Simulation summary

boron subarsenide (B6As) by diffusion Monte Carlo on cohesion (with LDA's fixed nodes, against r2SCAN+rVV10) -> diffusion Monte Carlo correction to the cohesive energy -0.23 eV/atom
(H3O)F (Pnma) by diffusion Monte Carlo on cohesion (with LDA's fixed nodes, against r2SCAN+rVV10) -> diffusion Monte Carlo correction to the cohesive energy -0.03 eV/atom
Ba2SbI (Fm-3m) by diffusion Monte Carlo on cohesion (with LDA's fixed nodes, against r2SCAN) -> diffusion Monte Carlo correction to the cohesive energy -0.01 eV/atom
Be9Al2As8 (P-4, #81) by diffusion Monte Carlo on cohesion (with LDA's fixed nodes, against r2SCAN) -> diffusion Monte Carlo correction to the cohesive energy -0.23 eV/atom